compound; theory; relative energy (quartz form = 0) [kJ/mol per T]
LAU-framework SiO₂ at a temperature of 245 K and a pressure of 1 bar; PBE-D3(BJ); 11.5